Simulation summary

compound & space group & system & theory & result \\
\hline
Mg2CdHgTe4 & Cm & +1.5% biaxial strain in the (001) plane, other dimensions held & RPBE & CBM effective mass 0.10 m_0 \\
ZrW3Si4 & Pmm2 & -0.5% uniaxial strain along [010] & PBE & average DOS within approximately ±0.2 eV of the Fermi level 0.421 states/eV per atom \\